Computed values

Hf₃CN₂ [P6₃22], +2.4% equibiaxial strain in (0001) / PET-MAD-S 1.6 (machine-learned potential) / cell volume per atom 12.3 Å^3/atom
Co2Si [Pnma], no spin / DFT (PBEsol) (remark: doubtful: it includes the strain energy of another functional's geometry) / relative energy (reference: run with ferromagnetic initial moments) 1.04 meV per Co atom
CdCl2, sheet / DFT-LDA / lowest ω_opt(Γ) (< 0 if imaginary) 130.7 cm-1
Na₂TaNbO₆ [R3], +1% equibiaxial strain in (0001) / HSE06@PBE / theoretical minimum direct band gap 4.427 eV
cubic Mn₃Ga [Fm3̄m], ferromagnetically ordered / DFT (PBEsol) / cell volume per atom 11.3 Å^3/atom
V₂Al₅ [P4/mbm], uniaxially strained by +0.5% along [100] / MACE-MPA-0 (machine-learned potential) / E_strain 0.253 meV/atom / applied uniaxial stress (σ > 0 for tension) 1.028 GPa
Pb₂BiVO₆ [P4/mmm] / r2SCAN+rVV10 (remark: not the ground state) / theoretical band gap Eg 0.00 eV
BaCaTi2O6 [Pm], at 8 GPa / PW91 / cell volume per atom 11.9 Å^3/atom
ScCuS₂ [P3m1] / DFT (PBEsol) (remark: without LO-TO splitting) / ω_max(Γ) 371 cm-1
Sn2Ge3Si3 [Cm], +0.8% uniaxial strain along [001] / DFT-LDA / cell volume per atom 24.3 Å^3/atom
WHfS₃Se, nanosheet, using the WMoS₃Se cell parameters / DFT (PBE) / DOS within ~0.2 eV of EF 0.479 states/eV per atom
CuAu2TeS3I [Cm], on the lattice of CuAg2TeS3I / WC (remark: doubtful: the gap is so narrow that the bands may be crossed or inverted) / theoretical band gap Eg 0.13 eV